First-principles data

r2SCAN+rVV10 gives w-BeO:Zn with Zn at 25% of cation sites (zero external stress, random alloy modelled by one Be36Zn12O48 SQS) a mean basal-plane Born effective charge of Be (⊥ c) of 1.87 e, a Z*33(Be), mean, with axis 3 along c of 1.91 e, a mean basal-plane Born effective charge of Zn (⊥ c) of 1.92 e, a Z*33(Zn), mean, with axis 3 along c of 2.06 e, a mean basal-plane Born effective charge of O (⊥ c) of -1.88 e and a Z*33(O), mean, with axis 3 along c of -1.94 e.